Simulation summary

Formula & Symmetry & Case & Theory & Remark & Result \\
\hline
WO3 (tungstia) & P2_1/c, No. 14 & N at an interstitial site & DFT-r2SCAN & - & dNN(N–O) at q = +5 1.24 Å \\
am-Ga2O3 & - & O atom (bonded to 3 Ga; 2.71 Å from the defect) (the lower in shift of 2 such) at interstitial H (charge -1; as H on metal; nearest metals Ga at 1.6 Å, Ga at 2.3 Å, Ga at 3.0 Å, Ga at 3.1 Å and Ga at 3.2 Å) & DFT-r2SCAN & not checked against measurements; a learned potential made the glass; usually not the lowest form at this charge; without the cell's charged background, about 0.2 eV higher per unit of positive charge; with the core hole its sign may differ & initial-state contribution to the O 1s binding energy shift from the average over O atoms in the defect-free film -0.09 eV; initial-state contribution to the O 1s binding energy shift, referenced to the same atom with no defect present 0.08 eV \\
sinoite (disilicon dinitride oxide) & - & defect pair of F substituting for O and P substituting for Si, charge +1, spin 1/2, about C1 symmetry, nucleus: Si with 1 O at 1.61 Å and 3 N at 1.71 to 1.76 Å, 3.07 Å from the atom with the most spin & PBEsol on HSE06 geometries & the isotropic part lacks core polarization & isotropic hyperfine interaction with the ²⁹Si nucleus -12.2 MHz; b(²⁹Si) (A∥ = a + 2b) -1.27 MHz \\
gas-phase dissociative ionization e⁻ + Hf(NHtBu)(OMe)3 → Hf(NHtBu)(OMe)2⁺ (rearranged) + OCH3 + 2 e⁻ & - & - & r²SCAN-D4//ωB97X-D3(BJ) & not checked against measurements & 0 K thermochemical threshold energy 10.43 eV \\
the reaction Al(dmap)(CH3)* → Al(CH3)* + dmap* on Al-terminated NiAl(100) & - & dmap: 1-dimethylamino-2-propoxide & optB88-vdW//rev-vdW-DF2 & this method puts whole depositions too far uphill & energy of reaction with all species adsorbed separately -0.49 eV \\
Ni3Si (trinickel silicide) & Pm-3m, No. 221 & Be substituting for Ni, chemical-potential range limited by precipitation of the pure elements or by vacancies forming spontaneously, without other compounds as competing phases & PBEsol on r²SCAN geometries & not checked against measurements & dissolution energy of Be from bulk Be (Ni-rich) -0.23 eV; dissolution energy of Be from bulk Be (Si-rich) -0.94 eV \\
hydroxylated monoclinic ZrO2(001) surface (7.5 bridging OH/nm²) & - & C atom (in C6H16HfN2; bonded to 2 H, N and C; one of 2 alike) of the adsorbed product of the step O-H* + O-Hf(NEtMe)3* → (O)2Hf(NEtMe)2* + HNEtMe (earlier: Hf(NEtMe)4 binds at O-H and loses NEtMe as HNEtMe), surface coverage 0.93 nm⁻² & PBEsol ΔSCF on r²SCAN+rVV10 geometries & not checked against measurements; the product may have lower forms & XPS chemical shift of C 1s vs. C bonded to 2 H, N and C in Hf(NEtMe)4(g) -0.53 eV \\
monoclinic HfO2 & P21/c & Se on O's site, threefold O site, neutral, Se relaxed off the site, 1e20 defects/cm³, averaged over directions & PBEsol (partly with r²SCAN force constants) + T-matrix and Boltzmann transport & the same calculation in r2SCAN missed its lab check; the host's anharmonic force constants fit less well than usual & decrease in the lattice contribution to the thermal conductivity at 300 K 20 %; additional thermal resistivity at 300 K 19 m K/kW \\
a single H adatom on bare TiC(100) & - & - & rev-vdW-DF2 & the same calculation in r2SCAN+rVV10 missed its lab check on barriers & adatom migration barrier for hopping in the most favorable direction 0.974 eV \\
dissociation of adsorbed CH3CH(CH3)OH into adsorbed CH3CH(CH3)O and H on Rh(111) at an EtCp precoverage of 1.9 nm⁻² & - & simulation cell of 1.57 nm² in the surface plane & harmonic transition-state theory on optB88-vdW//rev-vdW-DF2 & the same calculation in rev-vdW-DF2 missed its lab check on clean surfaces' barriers; may be too fast, as any rise to the separated fragments isn't counted & base-10 logarithm of the forward reaction rate constant in s⁻¹ at 200 °C 7.3; base-10 logarithm of the forward reaction rate constant in s⁻¹ at 300 °C 8.2; base-10 logarithm of the forward reaction rate constant in s⁻¹ at 400 °C 8.8 \\
bare (010) surface of NiSi (space group Pnma, b < a and b < c) & - & C atom (in C2H6Pt; bonded to 3 H and Pt) of reacted Pt(MeCp)Me3 (split into C2H6Pt (on Ni and Si), C6H7 (on Ni and Si) and CH3 (on Si)), surface coverage 0.89 nm⁻² & r²SCAN+rVV10 & the thin slab distorts; the surface is metastable, as it has a lower form; other products may be lower & internuclear distance of the carbon-hydrogen bond 1.09 Å; internuclear distance of the carbon-platinum bond 2.10 Å; height relative to the topmost heavy atom of the surface before adsorption 3.1 Å \\
Al(N(CH3)2)2Cl* → Al(N(CH3)2)2* + Cl* on the Al/Cu-terminated η2-CuAl(001) surface (axis setting b < c < a) & - & - & RPBE//rev-vdW-DF2 & this method puts whole depositions too far uphill & energy of reaction with all species adsorbed separately 0.10 eV \\
the reaction Ru(CO)4* → Ru(CO)3* + CO* on Ru(0001) precovered with 3.9 CO per nm² & - & 1.02 nm² cell & r²SCAN+rVV10//rev-vdW-DF2 & the same calculation in rev-vdW-DF2 missed its lab check on clean surfaces' barriers; the barrier may be far too high, as the top wasn't joined to the reactant; no saddle, as the path falls straight to the products & E_max of the proposed path vs. gas-phase reactant -4.31 eV \\
the gas-phase oxygen transfer Rh(C2H4)2(acac) + N2O → RhO(C2H4)2(acac) + N2 & - & acac: acetylacetonate & ωB97X-D3(BJ) & spin-contaminated & activation entropy at 298 K and 1 bar relative to the separated reactants on the singlet surface -136.5 J/(mol K); zero-point energy correction to the activation enthalpy from separated reactants (singlet pathway) -7.2 kJ mol⁻¹ \\
Cu(P(CH3)3)(acac) adsorbed on Al/Cu-terminated θ-CuAl2(101) & - & acac: acetylacetonate & rev-vdW-DF2 & some starts fell apart, so it may be short-lived & shortest adsorbate-surface Cu-Cu bond length 2.37 Å; d_min(Cu–Al), adsorbate Cu to surface Al 2.63 Å; d_min(O–Al), adsorbate O to surface Al 1.88 Å; max. C-C bond length (adsorbate) 1.49 Å; longest C-O bond length in the adsorbate 1.32 Å; Cu-O bond length of the adsorbed species 2.17 Å \\
amorphous InGaZnO4 of low density (5.53 g/cm³) & - & In atom (neighbours O at 2.06, 2.19, 2.24 and 2.32 Å; H at 1.73 Å; nearest metal Zn at 2.94 Å; 1.73 Å from the defect) at an O vacancy with one H 4.3 Å away (charge +1; as H on metal; the missing O was bonded to 3 Ga and 1 Zn; the metals nearest to the vacant site are Ga at 2.1 Å, Zn at 2.2 Å, Ga at 2.4 Å, Ga at 2.5 Å and Ga at 3.1 Å) & r²SCAN ΔSCF & not checked against measurements; a learned potential made the glass; the structure isn't a minimum in HSE06; without the cell's charged background, about 0.2 eV higher per unit of positive charge & In 3d core-level binding energy shift relative to the In average in the defect-free film 0.22 eV \\